DFT results

Compound & Space group & Method & Density of states at the Fermi energy [per eV per atom] \\
\hline
Y3Ag2Zn4 & C2/m & r2SCAN & 0.70 \\
Ga9 La11 Rh4 & Cmmm, #65 & r2SCAN & 0.71 \\
RhPtGa2 & P4/mmm & r2SCAN & 0.30 \\
La3MgIn & C2/m & r2SCAN & 0.75 \\